DFT results

- ordered WSe0.5Te1.5 in Imm2, no. 44, Imm2 ordered phase, 29% dissimilar pairs: LDA relative energy vs. the Imm2 ordering with 36% heteroatomic pairs -3.054 meV atom⁻¹
- ordered WSe1.5Te0.5 in Cm, no. 8: optB88-vdW relative energy vs. the Imm2 ordering with 36% heteroatomic pairs -1.597 meV atom⁻¹